1. D019 Fe3Ga (space group P63/mmc), Pt substituting for Fe, 5.56% Pt: DFT-PBEsol density of states within about 0.4 eV of the Fermi energy 0.777 states/eV per atom, spin polarization near the Fermi level -15.31 %, net spin magnetisation per cell 37.48 μB, highest spin moment of any atom 2.314 μB
2. HfPtSe2Te2 (space group P-3m1), Bi substituting for Te, 1 in 8: BEEF-vdW density of states within about 0.4 eV of the Fermi energy 0.277 states/eV per atom
3. YbPtSb (space group F-43m), neutral N interstitial, 24-atom cell: DFT-PBEsol density of states within about 0.4 eV of the Fermi energy 4.738 states/eV per atom
4. MnAu₆Ag₂ (space group C2/m, #12): SOGGA density of states within about 0.4 eV of the Fermi energy 0.313 states/eV per atom, spin polarization near the Fermi level -10.30 %, highest spin moment of any atom 3.958 μB
5. Ag5Al (space group Pmmn), Ge substituting for Al, 1 in 4: HISS density of states within about 0.4 eV of the Fermi energy 0.240 states/eV per atom
6. CeSeH (space group P63/mmc), I substituting for Se, 1 in 8: SOGGA density of states within about 0.4 eV of the Fermi energy 2.172 states/eV per atom, spin polarization near the Fermi level 73.24 %, net spin magnetisation per cell 8.233 μB, highest spin moment of any atom 0.901 μB
7. Zr₄AuSnC₂ (space group P6̄m2, #187), neutral hydrogen interstitial, 32-atom host supercell: r2SCAN+SOC density of states within about 0.4 eV of the Fermi energy 0.471 states/eV per atom
8. Nb₅Ni₄P₄ (space group P1̄, #2), cobalt replacing nickel, 1 out of 8: hybrid DFT (HSE06) density of states within about 0.4 eV of the Fermi energy 0.330 states/eV per atom